Computed values

When a Ga substitutional on Ge (6-fold site) in monoclinic SrGe$_2$O$_5$ in C2/c (1 in 8) is calculated with HSE, the theoretical maximum gap around the Fermi energy is 3.490 eV, the theoretical HOMO-LUMO gap is 0.215 eV, the total magnetization of the cell is 1 μB and the largest local spin magnetic moment μ$_{spin}$ is 0.350 μB.